When the lanthanum lutetium indium oxide La11LuIn20O48 (F222, no. 22) is calculated with HSE06, the calculated bandgap is 3.64 eV.

When Be15SnSe8S8 (Cm) (no spin) is calculated with r²SCANh, the calculated bandgap is 1.60 eV.

We ran r²SCAN+rVV10 on CuBa2O2Br (R-3m, no. 166) and found that its calculated bandgap is 2.49 eV.

We ran HSE06 on β-Sr2SiO4 (P21/c, no. 14) and found that its calculated bandgap is 6.43 eV.